{"formula": "V_O + 2H defect close to the β-Ga2O3(-201)/amorphous Al2O3 interface", "case": "distance into β-Ga2O3 from interface 1: 3.3 Å", "xc": "TASK", "remark": "one site in one model; a metastable level in HSE06; the passivant doesn't stay bonded at the defect; the same calculation in HSE06 missed its lab check", "(+4/+3) charge transition level above the VBM of β-Ga2O3 [eV]": 3.25}